Calculated properties

Si(110):H (1 H on each outermost Si), recoil ejection of H from the surface, kick 25° from the outward normal at a random open azimuth to the H atom, which has 1 H-Si bond to the surface and is outermost, 1.25 nm² cell at 0 K by r2SCAN molecular dynamics (remark: this method missed its lab check on differences between elements' cohesive energies; from the kinematics of one elastic head-on hit from behind, so not a sputtering threshold) => incident He ion energy Ei at which T_max reaches the recoil threshold 5.70 eV, incident Ne ion energy Ei at which T_max reaches the recoil threshold 20.2 eV, incident Ar ion energy Ei at which T_max reaches the recoil threshold 38.2 eV, incident Kr ion energy Ei at which T_max reaches the recoil threshold 78.0 eV, incident Xe ion energy Ei at which T_max reaches the recoil threshold 121 eV, threshold electron energy for knock-on ejection 1.68 keV
monolayer of MoS2, then modified (S replaced by F: 1.4 per nm²), recoil ejection of Mo from the surface, kick along the outward normal to the Mo atom, which has 5 Mo-S and 1 Mo-F bonds to the surface and lies 1.58 Å below the highest atom, 1.40 nm² cell at 0 K by r2SCAN molecular dynamics (remark: not checked against measurements; it probably has to squeeze past another atom; from the kinematics of one elastic head-on hit from behind, so not a sputtering threshold) => incident He ion energy Ei at which T_max reaches the recoil threshold 111 eV, incident Ne ion energy Ei at which T_max reaches the recoil threshold 29.8 eV, incident Ar ion energy Ei at which T_max reaches the recoil threshold 20.6 eV, incident Kr ion energy Ei at which T_max reaches the recoil threshold 17.2 eV, incident Xe ion energy Ei at which T_max reaches the recoil threshold 17.6 eV, threshold electron energy for knock-on ejection 502 keV
initially bare β-Si3N4(10-10), then modified (2 N replaced by 3 O: 6.0 per nm²), recoil ejection of Si from the surface, kick along the outward normal to the Si atom, which has 4 Si-O bonds to the surface and lies 2.42 Å below the highest atom, 1.32 nm² cell at 0 K by r2SCAN molecular dynamics (remark: not checked against measurements; it probably has to squeeze past another atom; from the kinematics of one elastic head-on hit from behind, so not a sputtering threshold) => incident He ion energy Ei at which T_max reaches the recoil threshold 58.4 eV, incident Ne ion energy Ei at which T_max reaches the recoil threshold 26.2 eV, incident Ar ion energy Ei at which T_max reaches the recoil threshold 26.3 eV, incident Kr ion energy Ei at which T_max reaches the recoil threshold 33.9 eV, incident Xe ion energy Ei at which T_max reaches the recoil threshold 43.9 eV, threshold electron energy for knock-on ejection 260 keV
rearranged form of amorphous Al2O3 with F, recoil ejection of O from the surface, kick along the outward normal to the O atom, which has 2 O-Al bonds to the surface and lies 2.28 Å below the highest atom, 1.11 nm² cell at 0 K by r2SCAN molecular dynamics (remark: not checked against measurements; a learned potential made the glass; from the kinematics of one elastic head-on hit from behind, so not a sputtering threshold) => incident He ion energy Ei at which T_max reaches the recoil threshold 16.7 eV, incident Ne ion energy Ei at which T_max reaches the recoil threshold 10.8 eV, incident Ar ion energy Ei at which T_max reaches the recoil threshold 13.1 eV, incident Kr ion energy Ei at which T_max reaches the recoil threshold 19.8 eV, incident Xe ion energy Ei at which T_max reaches the recoil threshold 27.6 eV, threshold electron energy for knock-on ejection 72.7 keV